compound & symmetry & system & functional & result \\
\hline
tetragonal Ca2FeO3Cl & P4/nmm, no. 129 & - & r2SCAN+U+rVV10 & net spin moment 0.00 μB per atom \\
rhombohedral CaPtF6 & R-3, no. 148 & permittivity: HSE06 & an optimally tuned hybrid with spin-orbit coupling and HSE06's permittivity & theoretical VBM–CBM gap 7.72 eV \\
hexagonal Ti2ZnN & P6_3/mmc, no. 194 & compare: structure & RPBE & V_0 (RPBE) 13.57 Å³/atom; formation energy computed using the RPBE functional -0.935 eV per atom \\
cubic Pa3Ta & Pm-3m, no. 221 & - & DFT-PBE & formation energy 0.22 eV per atom \\